Simulation summary

Zn₂FeH₆ [Fm3̄m, no. 225] by r2SCAN with independent particles and r2SCAN's gap, where absorption reaches 1 per μm -> photon energy at which the absorption coefficient reaches 1 μm⁻¹ 3.02 eV
MgDy₂O₂Cl₄ [P3̄m1, no. 164] by r2SCAN+rVV10 -> theoretical density 4.76 g/cm^3, ΔE vs. competing phases 13 meV atom⁻¹
ε-TiH2 [I4/mmm] by DFT (r2SCAN) -> E_form -0.5 eV/atom [observed: formation enthalpy = -144.3 kJ/mol (298.15 K)]
CsAsO2 [Cc] by DD-RSH-CAM with spin-orbit coupling -> calculated DD-RSH-CAM minimum direct gap minus fundamental gap 0.08 eV